DFT results

## Ga2AgY3 (#123)
r²SCAN+D3(BJ) results
V/N: 22.7 Å³/atom

## Pt9CoMn2 (#164)
DFT-HSE06 results
remark: not the ground state
formation enthalpy: -0.52 eV atom⁻¹

## AlOsMoLi (#216), biaxial ε∥ = -1.2%, (001) plane
DFT-PBEsol results
V/N: 13.5 Å³/atom

## Ag2BeSiS4 (#82)
PET-OMAD-S (machine-learned potential) results
G_Hill: 23.34 GPa
Hill Young's modulus EH: 63.51 GPa
elastic constant C11: 104.9 GPa
elastic constant C12: 69.55 GPa
elastic constant C13: 63.21 GPa
elastic constant C33: 87.96 GPa

## SnHfO4 (#65), P = 7.5 GPa
DFT-PBEsol results
remark: without LO-TO splitting
maximum zone-center phonon frequency (no LO-TO splitting): 802 cm⁻¹

## BiCuSe2 (#160)
DFT-r2SCAN results
formation enthalpy: -0.23 eV atom⁻¹
experimental value: BiCuSe2 (phase not stated): formation enthalpy = -105.9 kJ/mol, or -0.2744 eV/atom (298 K, EMF)

## Mo2W3Ta2 (#166)
DFT (LDA) results
V/N: 15.7 Å³/atom

## BSb (#186)
DFT-r2SCAN results
theoretical energy band gap: 0.97 eV